DFT results

| crystal | case | functional | remark | result |
|---|---|---|---|---|
| amorphous HfO$_{2}$ with 6.7 OH/nm² | reaction HfCl4 → HfCl3* + Cl* at a full inhibitor layer of pinacolborane (bound by HBpin + H* → BC6H12O2* + H2; 3.3 per nm²), 1.19 nm² cell, gas at 10 Pa | transition-state theory on rev-vdW-DF2//r2SCAN+rVV10 | not checked against measurements; from a constrained structure, not a true saddle; one patch of a glass that a learned potential made; the final products' energy is unknown; the top may be a constrained point on the way into the layer; with estimated vibrations | log10 of the net rate per site in s⁻¹, ignoring competing reactions (150 °C) -37.8; log10 of the net rate per site in s⁻¹, ignoring competing reactions (250 °C) -30.8; log10 of the net rate per site in s⁻¹, ignoring competing reactions (350 °C) -26.0 |
| wurtzite CoO(0001) with 5.7 bridging OH per nm² (a model of cobalt's native oxide), carrying the product of Ru(EtCp)2 → C14H17Ru* + H* (by C-H scission, and then H2O leaves to the gas, taking the surface's OH with it) | reaction Ru(EtCp)(C7H8)* + H2 → RuH(C7H8)* + EtCpH, 1.40 nm² cell, gas at 10 Pa | transition-state theory on r2SCAN+rVV10 | not checked against measurements; a higher saddle may lie on the way; a lower path may exist; a spin crossing wasn't calculated; other bonds change too; the precursor's own reaction is doubtful | log10 of the net rate per site in s⁻¹, ignoring competing reactions (150 °C) -19.4; log10 of the net rate per site in s⁻¹, ignoring competing reactions (250 °C) -14.1; log10 of the net rate per site in s⁻¹, ignoring competing reactions (350 °C) -10.6; log10 of the net rate per site in s⁻¹, ignoring competing reactions (450 °C) -8.2 |
| amorphous Al$_{2}$O$_{3}$ with 7.2 OH/nm² | reaction O-H* + MoO2Cl2 → O-MoO2Cl* + HCl at a full inhibitor layer of (dimethylamino)dimethyl(3,3,3-trifluoropropyl)silane (bound by SiMe2(C2H4CF3)(NMe2) + H* → SiC5H10F3* + C2H7N; 1.8 per nm²), less one molecule per cell,, 1.11 nm² cell, gas at 10 Pa | transition-state theory on HSE06-D3(BJ)//r2SCAN+rVV10 | not checked against measurements; one patch of a glass that a learned potential made; the slab has a lower form; with estimated vibrations | log10 of the net rate per site in s⁻¹, ignoring competing reactions (250 °C) 4.1; log10 of the net rate per site in s⁻¹, ignoring competing reactions (400 °C) 4.1; log10 of the net rate per site in s⁻¹, ignoring competing reactions (550 °C) 3.8 |
| bare W(110) surface | reaction Hf(NMe2)4 → Hf(NMe2)3* + NMe2* (Hf(NMe2)4 = tetrakis(dimethylamido)hafnium) at a full inhibitor layer of CF3C2H4SH (bound by CF3C2H4SH → C3H4SF3* + ½ H2; 6.1 per nm²), 1.48 nm² cell, gas at 10 Pa | transition-state theory on rev-vdW-DF2//r2SCAN+rVV10 | not checked against measurements; a surface atom is drawn up, over an unknown barrier; from a constrained structure, not a true saddle; the final products' energy is unknown; with estimated vibrations | log10 of the net rate per site in s⁻¹, ignoring competing reactions (150 °C) -118.1; log10 of the net rate per site in s⁻¹, ignoring competing reactions (250 °C) -96.9; log10 of the net rate per site in s⁻¹, ignoring competing reactions (350 °C) -82.4 |
| alpha-cristobalite SiO$_{2}$(101) with 4.9 surface OCH$_{3}$ sites/nm² | reaction MoCl5 → MoCl4* + Cl* (opening one of the surface's Si-O bonds), 1.63 nm² cell, gas at 10 Pa | transition-state theory on r2SCAN+rVV10 | this method missed its lab check on sticking probabilities; a lower path may exist; the product can fall back, so it assumes a further step that takes 1 s; with estimated vibrations | log10 of the net rate per site in s⁻¹, ignoring competing reactions (150 °C) -28.6; log10 of the net rate per site in s⁻¹, ignoring competing reactions (250 °C) -25.2; log10 of the net rate per site in s⁻¹, ignoring competing reactions (350 °C) -23.6; log10 of the net rate per site in s⁻¹, ignoring competing reactions (450 °C) -22.4 |
| bare Cu(111) surface | reaction Ru(dmpd)2 → Ru(dmpd)* + dmpd* (Ru(dmpd)2 = bis(2,4-dimethylpentadienyl)ruthenium), 1.48 nm² cell, gas at 10 Pa | transition-state theory on rev-vdW-DF2//r2SCAN+rVV10 | this method missed its lab check on sticking probabilities; crowded by its periodic images; from a constrained structure, not a true saddle; the product can fall back, so it assumes a further step that takes 1 s; with estimated vibrations | log10 of the net rate per site in s⁻¹, ignoring competing reactions (150 °C) -10.6; log10 of the net rate per site in s⁻¹, ignoring competing reactions (250 °C) -8.8; log10 of the net rate per site in s⁻¹, ignoring competing reactions (350 °C) -8.4; log10 of the net rate per site in s⁻¹, ignoring competing reactions (450 °C) -9.1 |
| bare Ru(0001) | reaction Ru(tmm)(CO)3 → Ru(tmm)(CO)2* + CO* (Ru(tmm)(CO)3 = tricarbonyl(trimethylenemethane)ruthenium) at a full inhibitor layer of octylphosphonic acid (bound by OctPO3H2 → PC8H18O3* + ½ H2; 5.7 per nm²), 1.57 nm² cell, gas at 10 Pa | transition-state theory on rev-vdW-DF2//r2SCAN+rVV10 | not checked against measurements; a surface atom is drawn up, over an unknown barrier; an inhibitor lifts off the surface, over an unknown barrier; from a constrained structure, not a true saddle; includes a rearrangement of the surface; other bonds change too; the final products' energy is unknown; the top may be a constrained point on the way into the layer; with estimated vibrations | log10 of the net rate per site in s⁻¹, ignoring competing reactions (150 °C) -90.0; log10 of the net rate per site in s⁻¹, ignoring competing reactions (250 °C) -73.0; log10 of the net rate per site in s⁻¹, ignoring competing reactions (350 °C) -61.5 |
| TiN(100) (clean surface) | reaction [C4H9S]* + Ru(EtCp)(NC4H4) → EtCp* + [C4H9S]Ru(NC4H4) (Ru(EtCp)(NC4H4) = (ethylcyclopentadienyl)(pyrrolyl)ruthenium) at a full inhibitor layer of butanethiol (bound by BuSH → C4H9S* + ½ H2; 5.6 per nm²), 1.78 nm² cell, gas at 10 Pa | transition-state theory on optB88-vdW//r2SCAN+rVV10 | not checked against measurements; from a constrained structure, not a true saddle; its electronic state is in doubt; the final products' energy is unknown; the reference layer relaxed to a lower form; with estimated vibrations | log10 of the net rate per site in s⁻¹, ignoring competing reactions (150 °C) -96.6; log10 of the net rate per site in s⁻¹, ignoring competing reactions (250 °C) -78.3; log10 of the net rate per site in s⁻¹, ignoring competing reactions (350 °C) -65.9 |
| bare Mo(110) | reaction [C4H9S]* + ZnEt2 → Et* + [C4H9S]ZnEt* (ZnEt2 = diethylzinc) at a full inhibitor layer of butanethiol (bound by BuSH → C4H9S* + ½ H2; 5.9 per nm²), less one molecule per cell,, 1.54 nm² cell, gas at 10 Pa | transition-state theory on optB88-vdW//r2SCAN+rVV10 | not checked against measurements; from a constrained structure, not a true saddle; the product can fall back, so it assumes a further step that takes 1 s; the separated products may be too high; the top may be a constrained point on the way into the layer; with estimated vibrations | log10 of the net rate per site in s⁻¹, ignoring competing reactions (150 °C) -9.5; log10 of the net rate per site in s⁻¹, ignoring competing reactions (250 °C) -10.3; log10 of the net rate per site in s⁻¹, ignoring competing reactions (350 °C) -10.8 |
| hydroxylated m-ZrO$_{2}$($\bar{1}$11) with 4.5 × 10¹⁴ bridging OH/cm² | reaction Zr(NMe2)4 → Zr(NMe2)3* + NMe2* (Zr(NMe2)4 = tetrakis(dimethylamido)zirconium) at a full inhibitor layer of aniline (bound by aniline + OH* → C6H6N* + H2O; 2.3 per nm²), less one molecule per cell,, 1.33 nm² cell, gas at 10 Pa | transition-state theory on rev-vdW-DF2//r2SCAN+rVV10 | not checked against measurements; other bonds change too; the product can fall back, so it assumes a further step that takes 1 s; with estimated vibrations | log10 of the net rate per site in s⁻¹, ignoring competing reactions (150 °C) 3.6; log10 of the net rate per site in s⁻¹, ignoring competing reactions (250 °C) -1.1; log10 of the net rate per site in s⁻¹, ignoring competing reactions (350 °C) -4.3 |
| amorphous Si3N4 with 4.3 NH2 and 4.3 NH per nm² | reaction N-H* + SiHCl3 → N-SiHCl2* + HCl, 1.16 nm² cell, gas at 10 Pa | transition-state theory on ωB97M-V//r2SCAN+rVV10 | r2SCAN+rVV10 missed its lab check on sticking probabilities; a lower path may exist; an adduct forms first, over the path's highest saddle; includes a surface proton's move; its edge-sharing tetrahedra may be unusually reactive; one patch of a glass that a learned potential made; the adsorbed by-product has given its proton to another atom; the slab has a lower form | log10 of the net rate per site in s⁻¹, ignoring competing reactions (150 °C) 1.4; log10 of the net rate per site in s⁻¹, ignoring competing reactions (250 °C) 1.0; log10 of the net rate per site in s⁻¹, ignoring competing reactions (350 °C) 0.7; log10 of the net rate per site in s⁻¹, ignoring competing reactions (450 °C) 0.5 |
| disordered RuO$_{2}$ on Ru(0001) with an OH density of 3.8 nm⁻² (ruthenium native-oxide model) | reaction O-H* + Ru(tmm)(CO)3 → O-Ru(CO)3(tmm·H)* (Ru(tmm)(CO)3 = tricarbonyl(trimethylenemethane)ruthenium) at a full inhibitor layer of pyridine (bound by pyridine → pyridine*; 1.9 per nm²), less one molecule per cell,, 1.57 nm² cell, gas at 10 Pa | transition-state theory on rev-vdW-DF2//r2SCAN+rVV10 | not checked against measurements; from a constrained structure, not a true saddle; its electronic state is in doubt; one patch of a glass that a learned potential made; other bonds change too; the product can fall back, so it assumes a further step that takes 1 s; the true top may be higher; with estimated vibrations | log10 of the net rate per site in s⁻¹, ignoring competing reactions (150 °C) -3.2; log10 of the net rate per site in s⁻¹, ignoring competing reactions (250 °C) -5.2; log10 of the net rate per site in s⁻¹, ignoring competing reactions (350 °C) -6.6 |